{"formula": "Rh3Ni", "sg": "Pm-3m", "case": "(111) surface, 6.4 Å film", "xc": "HSE06", "remark": "doubtful", "work function [eV]": 4.58}
{"formula": "Ni4AgAl5(110) surface", "sg": "P4/mmm, no. 123", "case": "6.1 Å film", "xc": "LDA", "work function [eV]": 4.82}
{"formula": "Ti2W(110) surface", "sg": "I4/mmm, no. 139", "case": "11.3 Å film", "xc": "r2SCAN", "work function [eV]": 4.61}
{"formula": "Sc2Zn2Sn", "sg": "P4/mbm", "case": "(100) surface, 13.6 Å film", "xc": "LDA", "work function [eV]": 3.69}
{"formula": "WMo2ReS8", "sg": "Cm, no. 8", "case": "nanosheet, 2 layers", "xc": "optB88-vdW", "work function [eV]": 4.35}
{"formula": "Pd5Cu4(110) surface", "sg": "I4/mmm, no. 139", "case": "22.7 Å film", "xc": "PBEsol", "work function [eV]": 5.11}
{"formula": "Zr4TaN4", "sg": "I4/m", "case": "(001) surface, 9.2 Å film", "xc": "PBEsol", "work function [eV]": 3.00}
{"formula": "CaLa2Te3(10-10) surface", "sg": "P-3m1, no. 164", "case": "11.7 Å film", "xc": "r2SCAN+SOC", "work function [eV]": 3.19}
{"formula": "EuAgSeF(100) surface", "sg": "P4/nmm, no. 129", "case": "10.2 Å film", "xc": "PBEsol", "remark": "doubtful", "work function [eV]": 3.17}
{"formula": "NbWS3Se", "sg": "Pm", "case": "sheet, 2 layers", "xc": "rev-vdW-DF2", "remark": "doubtful", "work function [eV]": 5.84}
{"formula": "tetragonal GeP", "sg": "I4mm", "case": "(110) surface, 5.0 Å film", "xc": "BEEF-vdW", "work function [eV]": 5.19}
{"formula": "V4SiSb2(101) surface", "sg": "I4/mcm, no. 140", "case": "6.3 Å film", "xc": "HSE06", "work function [eV]": 4.19}
{"formula": "YPdBi2(100) surface", "sg": "P4/nmm, no. 129", "case": "6.9 Å film", "xc": "vdW-DF3-opt2", "work function [eV]": 4.26}
{"formula": "Mg6Pt2Ag(10-10) surface", "sg": "P-3m1, no. 164", "case": "4.0 Å film", "xc": "HSE06", "work function [eV]": 3.09}
{"formula": "SrAg2GaGe(100) surface", "sg": "I4mm, no. 107", "case": "4.5 Å film", "xc": "PBEsol", "work function [eV]": 3.71}
{"formula": "ScGeTe3", "sg": "P2_1/m, no. 11", "case": "nanosheet, 1 layer", "xc": "LDA", "work function [eV]": 5.54}
{"formula": "Ti6Ni2N(100) surface", "sg": "C2/m, no. 12", "case": "15.1 Å film", "xc": "PBEsol", "work function [eV]": 4.62}
{"formula": "TiNb4Ge3", "sg": "I4/mcm", "case": "(100) surface, 10.1 Å film", "xc": "HSE06", "work function [eV]": 4.32}
{"formula": "La5Cu4Zn(101) surface", "sg": "P4/mmm, no. 123", "case": "14.1 Å film", "xc": "r2SCAN+rVV10", "work function [eV]": 3.35}
{"formula": "Ba2IrO6", "sg": "Fm-3m", "case": "(111) surface, 14.0 Å film", "xc": "LDA", "work function [eV]": 5.03}
{"formula": "Pd6SiSb2(10-10) surface", "sg": "P-62m, no. 189", "case": "12.1 Å film", "xc": "r2SCAN", "work function [eV]": 4.65}
{"formula": "Ag3Cu7(110) surface", "sg": "P4mm, no. 99", "case": "5.8 Å film", "xc": "r2SCAN+SOC", "work function [eV]": 4.53}
{"formula": "ScZr8", "case": "(001)-oriented film, about 9 Å thick", "xc": "rev-vdW-DF2", "work function [eV]": 4.01}
{"formula": "Pt2AgZn2(101) surface", "sg": "P4/mbm, no. 127", "case": "10.5 Å film", "xc": "r2SCAN+SOC", "work function [eV]": 4.50}